At the LDA+U level, Co$_{2}$PdCuO (space group P4/mmm, No. 123) shows a DOS within ~0.4 eV of E$_{F}$ of 0.282 states/eV per atom, a spin polarization near the Fermi level of -34.15 % and a max. atomic spin moment m$_{s}$ of 1.636 μ_B.
According to DFT (PBEsol), BaYPt$_{2}$ (space group P4/mmm, No. 123) has a Θ$_{D}$ (elastic) of 188.7 K.
At the r²SCAN+D3(BJ) level, BiSbS$_{2}$I$_{2}$ (space group Pmn2$_{1}$, No. 31) shows a mean atomic volume of 30.6 Å³/atom.
According to SevenNet-l3i5 (machine-learned potential), a Be-for-Mg substitution (Be$_{\mathrm{Mg}}$) (6-fold site) in Mg$_{2}$PdO$_{4}$ (space group Imma, No. 74) (sublattice concentration 1/16) has a substitution energy E$_{sub}$ of 1.12 eV.
According to hybrid DFT (HSE06), a neutral S-on-Sn antisite in SrSnS2F (space group P4/nmm) (40-atom cell) has a DOS within ~0.4 eV of E$_{F}$ of 0.175 states/eV per atom.
According to OFR2, PdNiGe$_{2}$ (space group P2$_{1}$/m, No. 11) has a DOS within ~0.2 eV of E$_{F}$ of 0.343 states/eV per atom.
At the r²SCAN+SOC level, a neutral vacancy on the Ga sublattice (V$_{\mathrm{Ga}}$) in La$_{2}$Ga$_{2}$Sn (space group P4/mbm, No. 127) (supercell of 30 atoms) shows a DOS within ~0.4 eV of E$_{F}$ of 0.581 states/eV per atom.
According to r²SCAN+SOC, neutral antisite Cu on the Au sublattice (Cu$_{\mathrm{Au}}$) (site 5 of 5) in Au$_{12}$Cu$_{3}$Zn (space group P4/mmm, No. 123) (32 atoms per supercell, pure elements as reference) (remark: doubtful: it includes the strain energy of another functional's geometry) has a formation energy of 0.05 eV.
At the DFT-LDA level, the (100) surface of IrO2 (space group P42/mnm) (6.7 Å film) shows an electron work function of 6.55 eV.
At the DFT (PBEsol) level, the (100) surface plane of BaCrS$_{2}$ (space group P4/nmm, No. 129) (6.8 Å thin film) shows an avg. NN distance r$_{NN}$ of 2.527 Å, a distance between the top and bottom atomic planes of the slab of 4.728 Å and a closest atom–atom distance of 2.313 Å.
At the DSH level, Cs2ThI4Br2 (space group I4/mmm) shows a calculated energy gap of 5.26 eV.
At the PET-OMAD-S (machine-learned potential) level, P substituting for As (next to 4 Ga) in InGaAsSb (space group P-4m2) (1 in 8) shows a substitution energy E$_{sub}$ of 0.05 eV.
At the revTPSS level, tungsten digermanide (space group I4/mmm, No. 139) shows a DOS within ~0.4 eV of E$_{F}$ of 0.260 states/eV per atom.
According to DFT (PBEsol), the (10$\bar{1}$0) surface plane of D019 Fe$_{3}$Ga (13.2 Å thin film) has a total magnetic moment per atom of 1.55 μ_B/atom.
At the PET-OMat-S (machine-learned potential) level, a neutral vacancy on the Ni sublattice (V$_{\mathrm{Ni}}$) (9-fold site) in CeNiZn (space group P$\bar{6}$2m, No. 189) (27 atoms per supercell, pure elements as reference) shows a formation energy of 1.20 eV.
According to r²SCAN+SOC, a neutral vacancy on the Mg sublattice (V$_{\mathrm{Mg}}$) in BaMg$_{2}$Bi$_{2}$ (space group I4/mmm, No. 139) (45 atoms per supercell, pure elements as reference) (remark: doubtful) has a formation energy of 1.16 eV.